When orthorhombic NaCoMnO4 (Imma, No. 74) is calculated with PBE, the formation energy from the elements is -1.47 eV/atom. When trigonal Sc2CI2 (P-3m1, No. 164) is calculated with HSE06, the calculated direct gap Eg^dir is 1.97 eV. We ran optB86b-vdW on rhombohedral Rb2Ba2As (R-3m, No. 166) and found that its volume is 61.7 Å3/atom. When rhombohedral KCoBr3 (R-3c, No. 167) is calculated with r²SCAN+rVV10 fit to orders, Monte Carlo, the Néel temperature from energy mapping is 303 K. We ran r²SCAN on rhombohedral RbSc(CN2)2 (R-3m, No. 166) and found that its formation energy from the elements is -0.70 eV/atom. When KNaO (P-62m) is calculated with PBE, the formation energy from the elements is -1.03 eV/atom. When irarsite (IrAsS) (P213, No. 198) is calculated with r²SCAN with spin-orbit coupling, the VBM spin splitting (r2SCAN) is 135 meV, the conduction-band-edge spin splitting calculated with r²SCAN is 0.000 meV, the r2SCAN Rashba coefficient αR at the CBM is 0.02 eV Å and the valley splitting Δv of the valence band edge at the r²SCAN level is 0.000 meV. When rhombohedral Nb2Co2GaSb (R3m, No. 160) is calculated with HSE06, the calculated direct gap Eg^dir is 1.29 eV. When CrAu2 (P6/mmm) is calculated with PBE, the formation energy from the elements is 0.13 eV/atom. When trigonal yttrium dioxymonocyanamide (Y2O2(CN2)) (P-3m1, No. 164) is calculated with HSE06, the calculated VBM–CBM gap is 5.20 eV. We ran r²SCAN+U on tetragonal RbCrF4 (P4/mmm, No. 123) and found that its ρ_calc is 3.77 g/cm3 and its ΔE vs. competing phases is 9 meV atom⁻¹. When Sr2ZrGeO6 (R32) is calculated with r²SCAN, the magnetization M is 0.00 μ_B/atom.